Within DFT-r2SCAN, LiMnBO3 (P-6) (remark: not the ground state) is found to have a largest local magnetic moment (spin contribution) of 4.291 μ_B.

Ni substituting for Ta (site 2 of 2) in 4Hb-TaSe2 (P63/mmc) (1 in 12) was studied in HISS, where its largest local magnetic moment (spin contribution) equals 1.320 μ_B.

NiTeO4 (Imma) was studied in TASK (remark: not the ground state), where its largest local magnetic moment (spin contribution) equals 1.677 μ_B.

Within HISS, tetragonal AgCu2MnSe4 (I-42m, no. 121) is found to have a largest local magnetic moment (spin contribution) of 3.899 μ_B.

Substitutional phosphorus on the selenium site (P_{Se}) (next to 2 Hf and 1 V) in monoclinic Hf2ZrV2Se10 (C2/m, no. 12) (x_P = 5%) was studied in r²SCAN+D3(BJ), where its largest local magnetic moment (spin contribution) equals 1.482 μ_B.

Within vdW-DF-cx, tetragonal Rb2CuF5 (P4/mmm, no. 123) is found to have a largest local magnetic moment (spin contribution) of 0.822 μ_B.

monoclinic CsCr5S8 (C2/m, no. 12) was studied in DFT-PBEsol (remark: not the ground state), where its largest local magnetic moment (spin contribution) equals 2.767 μ_B.

Within HSE12s, monoclinic Mn4CrO8 (C2/m, no. 12) (remark: not the ground state) is found to have a largest local magnetic moment (spin contribution) of 4.423 μ_B.

Substitutional phosphorus on the nitrogen site (P_{N}) in orthorhombic NiCN2 (Cmcm, no. 63) (substitution level 1/16) was studied in DFT-r2SCAN, where its largest local magnetic moment (spin contribution) equals 1.541 μ_B.

Within MGGAC, a (11-20)-oriented rhombohedral HoTlSe2 surface (R-3m, no. 166) (thickness t = 4.1 Å) is found to have a largest local magnetic moment (spin contribution) of 3.942 μ_B.

inverse spinel CuGa2O4 (Imma, no. 74) was studied in DFT-r2SCAN, where its largest local magnetic moment (spin contribution) equals 0.696 μ_B.

Within HSE12s, a (001)-oriented cubic LaCrF6 surface (Fm-3m, no. 225) (thickness t = 4.2 Å) is found to have a largest local magnetic moment (spin contribution) of 2.530 μ_B.